Calculated properties

At the PBE+D3(BJ) level, GeSSe (Cc, No. 9) (remark: doubtful: it includes the strain energy of another functional's geometry) shows an energy difference ΔE with respect to the I212121 ordered configuration of -0.243 meV/atom.